Calculated properties

With PET-MAD-S 1.6 (machine-learned potential), we obtain for an atomically thin sheet of LaLuTe6 (Amm2) (1L) (remark: doubtful: it includes the strain energy of another functional's geometry) a formation energy of -1.07 eV/atom.